r2SCAN+U run on UTl2LiCl6 (space group P21/c, monoclinic) finished: E_form = -1.79 eV/atom
r²SCAN run on La2Cu4ZnGa3 (space group P-4m2) finished: E_form = -0.42 eV/atom
r2SCAN+rVV10 run on In2HgCsBr8 (space group R-3, rhombohedral) finished: E_form = -1.02 eV/atom
r²SCAN run on BaPd3Si2 (space group P6/mmm) finished: 450 nm reflectance = 35 %, 550 nm reflectance = 48 %, 633 nm reflectance = 51 %, 650 nm reflectance = 51 %
HSE06 run on Rb4Ca3F10 (space group I4/mmm) finished: theoretical band gap Eg = 8.26 eV
r2SCAN+rVV10 shifted to the HSE06 gap run on TaK2Br2Cl4 (space group C2/m, monoclinic) finished: long-wavelength index of refraction = 1.90, ε∞ = 3.62, real part of the complex refractive index at 589 nm = 1.70, optical birefringence (λ → ∞) = 0.096, double refraction for 589 nm light = 0.197, E_onset (direct absorption, α = 1/μm) = 1.51 eV
HSE06 run on ZrInAuTe3 (space group Cmcm, orthorhombic) finished: theoretical band gap Eg = 0.00 eV
r²SCAN run on Ba3Ag4In2 (space group C2/m) finished: resistivity–mean free path product along the worst axis = 43.1 ×10⁻¹⁶ Ω m²
r2SCAN+rVV10 run on C4H13N3NiO6V2 (space group P-1, triclinic) finished: magnetic moment per atom = 0.07 μB/atom
r²SCAN run on Pd9HfMg2 (space group P4/mmm, tetragonal) finished: average partial charge on magnesium by Bader partitioning = 1.61 e, average partial charge on hafnium by Bader partitioning = 1.86 e, average partial charge on palladium by Bader partitioning = -0.57 e
r²SCAN run on Zr3ScN (space group Pm-3m, cubic) finished: average Bader volume of Sc = 13.6 Å³, average Bader volume of Zr = 22.7 Å³, average Bader volume of N = 13.7 Å³
r²SCAN run on Fe4YBaO7 (space group C2, monoclinic) finished: Curie–Weiss θ = -132 K
r²SCAN run on FeCm4OS6 (space group P63mc, hexagonal) finished: local magnetic moment on Fe = -3.38 μ_B
r²SCAN run on Zn2Er (space group Imma, orthorhombic) finished: average Bader volume of Er = 17.0 Å³, average Bader volume of Zn = 20.1 Å³
r²SCAN run on PdCdNa2F6 (space group P21/c, monoclinic) finished: Pd–F nearest-neighbor distance = 1.97 Å, Cd–F nearest-neighbor distance = 2.11 Å, Na–F nearest-neighbor distance = 2.20 Å
r²SCAN run on ZnCuPtNb (space group F-43m, cubic) finished: B0 = 194 GPa